DFT results

Compound, Symmetry, Case, Theory, Result
marcasite LiO2, -, compare: mixture, PBEsol against the same mixture, energy above the competing phase assemblage at the GGA-PBEsol level -7 meV atom⁻¹
Sr2LuSbO6, Fm-3m, -, r2SCANh, volume 14 Å3/atom
KCaPS4, P2_1/m, -, PBE, volume 26 Å3/atom
MoTcCl7, P2_1/c, -, r2SCAN+U+rVV10, largest site-resolved magnetic moment 2.10 Bohr magnetons; saturation magnetization 0.00 T